Calculations on C9H6CoN8O2 [C2] with HSE yield a computed band gap of the monolayer of 3.18 eV.

Calculations on a vacant O site paired with interstitial H in α-tin monoxide with r²SCAN (remark: the atom fills the vacancy) yield an E_b (> 0 is attractive) for (Va_O–H_i)^+1 from Va_O^0 + H_i^+1 of 1.38 eV.

Calculations on Ba-site K in BaZrN2 [P4/nmm] with r²SCAN with HSE06 band edges yield an E(0/−1) - E_VBM of 0.01 eV and an E_CBM - E(0/−1) of 2.06 eV.

Calculations on a neutral vacant P site in Al5P3Se3 [Pmm2] (site 1c at 0.5 0 0.75, P-rich) with r²SCAN yield a defect formation energy of 4.4 eV.

With HSE, we obtain for Ge-site Y paired with a vacant O site in alpha-quartz germania [P3_121] (remark: the host may rearrange around Y_Ge–v_O(-1); Y_Ge can rearrange into a lower defect) an E_b (> 0 is attractive) for n-type limit, E_F = E_c of 0.35 eV.

With r²SCAN with HSE06 band edges, we obtain for Si on Ga's site in Sr2GaSbO6 [I4/m] (in the growth that favours it most) a formation energy (charge +1, Fermi level at VBM) of -0.49 eV and a formation energy (charge 0, Fermi level at VBM) of 2.73 eV.

With r²SCAN with HSE06 band edges, we obtain for a vacant Cd site in Ag4CdSi2S7 [Cc] (in the growth that favours it most) (remark: further charges may be stable) a formation energy (charge +2, Fermi level at VBM) of 1.25 eV, a formation energy (charge -1, Fermi level at VBM) of 1.75 eV and a formation energy (charge -2, Fermi level at VBM) of 2.49 eV.

With HSE, we obtain for a random alloy of (SixGe1−x)2ON2 (x = 0.75) [Cmc2_1] a computed band gap with SOC of 5.90 eV and a computed band gap bowing parameter of 1.04 eV.

With r²SCAN, we obtain for Sr on Hf's site next to a vacancy of O in monoclinic HfO2 [P21/c] (remark: at or just beyond a band edge in HSE06) an E(−2/−3) - E_VBM of 4.83 eV.

With r²SCAN+rVV10 with HSE06 band edges, we obtain for a Mg-on-Y antisite defect in YMgAlSe4 [Imma] (remark: further charges may be stable) an E(0/−1) - E_VBM of 0.41 eV and an E_CBM - E(0/−1) of 0.99 eV.

With HSE, we obtain for the (010) surface of RbZn2(HPO4)(PO4) [P-1] (terminated by H over ZnO2, from the bulk band edges) an E_vac − E_CBM of 1.5 eV.

Calculations on the (11-1) surface of SrSiS3 [C2/m] (terminated by S over S and SiS) with r²SCAN yield a mean in-plane tensile surface stress of 0.6 N/m.

Calculations on the (10-12) surface of AlSiSe3 [P-31m] (terminated by a half layer of Se over a half layer of Se, AlSi, a half layer of Se and 2 Se, from the bulk band edges) with r²SCAN+rVV10 yield an E_vac − E_CBM of 4.0 eV.

Calculations on the (101) surface of Tl5Se2I [I4/mcm] (terminated by a half layer of Tl over Se) with r²SCAN+rVV10 yield a surface formation energy of 0.3 J m-2.

With HSE, we obtain for the (10-11) surface of CaAl2Si2-type BaMg2As2 [P-3m1] (terminated by Mg over As, from the bulk band edges) an E_vac − E_CBM of 2.2 eV.

With r²SCAN, we obtain for the (001) surface of Ca2Pd2Sb [C2/c] (terminated by a half layer of Sb over Ca) a mean surface excess energy per unit area of 0.98 J m-2 and a mean direction-averaged surface stress (tensile positive) of 1.0 N/m.